[r2SCAN] Ba3Ag4Au2 (C2/m), (31-3) surface, ending in Ba3Ag4Au2 over Ba3Ag4Au2: outer atoms move out from slab middle (Ba) = -0.20 Å, outer atoms move out from slab middle (Au) = -0.14 Å
[r2SCAN] beta-zinc pyrovanadate (021) (C2/m, monoclinic), outermost layer O, subsurface O: outer atoms move out from slab middle (O) = -0.12 Å
[r2SCAN] NiAl₃ (nickel trialuminide) (Pnma, orthorhombic), (100) facet, outermost layer Al, subsurface Ni: outer atoms move out from slab middle (Al) = -0.28 Å
[r2SCAN+rVV10] 3R-tantalum carbosulfide (0001), outermost layer S, subsurface Ta: outer atoms move out from slab middle (S) = 0.02 Å
[r2SCAN+rVV10] Ba₂ZnS₃ (100) (Pnma, orthorhombic), outermost layer Ba, subsurface S (out of ZnS), a half-occupied layer of Ba, S, Zn (out of ZnS) and S: outer atoms move out from slab middle (Ba) = -0.21 Å
[r2SCAN+U] KCrF₃ (potassium chromium trifluoride) (C2/m, monoclinic), (021) facet, outermost layer 2 F, subsurface F: outer atoms move out from slab middle (F) = -0.36 Å
[r2SCAN] CdSiN₂ (010) (Pna2₁, orthorhombic), outermost layer N, subsurface CdSi: outer atoms move out from slab middle (N) = 0.03 Å
[r2SCAN] V₅Mo₂ (010) (C2/m, monoclinic), outermost layer V₅Mo₂, subsurface V₅Mo₂: outer atoms move out from slab middle (V) = -0.10 Å, outer atoms move out from slab middle (Mo) = -0.03 Å
[r2SCAN] CaRhBN (101) (P4/nmm, tetragonal), outermost layer Ca, subsurface Rh: outer atoms move out from slab middle (Ca) = -0.35 Å
[r2SCAN] ScCoC2 (P4/nmm), (001) surface, ending in ScC over C: outer atoms move out from slab middle (C) = 0.03 Å, outer atoms move out from slab middle (Sc) = -0.10 Å
[r2SCAN] Ba2PtO3 (Immm), (001) surface, ending in O over Ba: outer atoms move out from slab middle (O) = -0.03 Å
[r2SCAN] AgCu₂MnSe₄ (101) (I4̄2m, tetragonal), outermost layer a half-occupied layer of Ag, subsurface Se: outer atoms move out from slab middle (Ag) = -1.50 Å
[r2SCAN+rVV10] BaLaAgSe₃ (011) (Cmcm, orthorhombic), outermost layer Ag, subsurface Se: outer atoms move out from slab middle (Ag) = -0.21 Å
[r2SCAN] BaCu₂As₂ (101) (I4/mmm, tetragonal), outermost layer As, subsurface Cu: outer atoms move out from slab middle (As) = -0.03 Å
[r2SCAN+rVV10] Er₆MnBi₂ (101̄0) (P6̄2m, hexagonal), outermost layer Er, subsurface Bi: outer atoms move out from slab middle (Er) = -0.21 Å
[r2SCAN+U] LuMoO₄ (111̄) (C2/c, monoclinic), outermost layer a half-occupied layer of O, subsurface Mo: outer atoms move out from slab middle (O) = 0.68 Å